DFT results

HSEsol predicts that Cs2AgGaBr6 (space group P4/mmm, No. 123) has a net spin moment of 0.00 μB/atom.
DFT-HSE06 predicts that LISe (space group R-3m, No. 166) has a net spin moment of 0.00 μB/atom.
DFT-PBEsol predicts that vanadia (space group Fdd2, No. 43) has a net spin moment of 0.00 μB/atom.
DFT-r2SCAN predicts that Ra2AgReO6 (space group Fm-3m) has a net spin moment of 0.00 μB/atom.
DFT-r2SCAN gives Ba2CuReO6 (space group Imm2) a net spin moment of 0.00 μB/atom.
DFT-r2SCAN predicts that Ni2TeBr2 (space group R3m, No. 160) has a net spin moment of 0.00 μB/atom.
DFT-r2SCAN predicts that KPd4F4 (space group Cmmm) (remark: the magnetic order is undecided) has a net spin moment of 0.43 μB/atom.
DFT-PBE predicts that HgF3 (space group Pm-3m, No. 221) has a net spin moment of 0.00 μB/atom.
r2SCAN+rVV10 gives BiMnSe2Br (space group C2/m, No. 12) a net spin moment of 0.00 μB/atom.
DFT-r2SCAN predicts that sodium ferrate(V) (space group Pmn21, No. 31) has a net spin moment of 0.00 μB/atom.
DFT-r2SCAN predicts that WMn2B4 (space group Immm, No. 71) has a net spin moment of 0.60 μB/atom.
r2SCAN+U predicts that HgNbO3 (space group R-3, No. 148) has a net spin moment of 0.00 μB/atom.